r²SCAN+rVV10 run on C₂₈H₁₈Eu₂N₄O₁₆S₂ (P1̄) finished: plasma frequency = 0.23 eV, rms Fermi velocity = 0.40 ×10⁵ m/s, resistivity times mean free path = 452 ×10⁻¹⁶ Ω m², lowest plasma frequency = 0.03 eV, highest plasma frequency = 0.39 eV, resistivity times mean free path along best axis = 156 ×10⁻¹⁶ Ω m²
r²SCAN+rVV10 shifted to the HSE06 gap run on LiSH·H2O (C2/m) finished: refractive index at long wavelengths = 1.70, electronic permittivity = 2.90, refractive index at 589 nm = 1.73, birefringence at long wavelengths = 0.052, birefringence at 589 nm = 0.056, Abbe number = 34
GW (G0W0 from r²SCAN) run on Na2GeO3 (Cmc21) finished: computed least direct gap = 6.58 eV, quasiparticle weight at valence top = 0.78, quasiparticle weight at conduction bottom = 0.86, computed band gap with spin-orbit coupling = 6.33 eV, computed least direct gap with spin-orbit coupling = 6.58 eV
r2SCAN run on La₈Si₅ON₁₄ (P1̄) finished: electrons per atom (filled shells, La 5d) = 1.3, band centre from the valence band top (filled shells, La 5d) = -2.35 eV, electrons per atom (filled shells, La 4f) = 0.2, band centre from the valence band top (filled shells, La 4f) = -1.49 eV, electrons per atom (filled shells, Si 3p) = 1.0, band centre from the valence band top (filled shells, Si 3p) = -4.12 eV